{"compound": "tetragonal CeTi2B2", "space_group": "#139", "method": "DFT-HSE06", "calculated VBM–CBM gap [eV]": 0.0}
{"compound": "triclinic Ta2AgO6", "space_group": "#2", "method": "TM", "remark": "doubtful: a missing or small moment may come from starting with too little spin, or none", "calculated VBM–CBM gap [eV]": 0.0}
{"compound": "MgCdHg2Se4", "space_group": "P3m1", "system": "P3m1 order with 30% unlike pairs", "method": "M06-SX", "calculated VBM–CBM gap [eV]": 0.9}
{"compound": "Ge4STe3", "space_group": "R3m", "system": "+1% biaxial strain in the (0001) plane, other dimensions held", "method": "TPSSh", "calculated VBM–CBM gap [eV]": 0.7}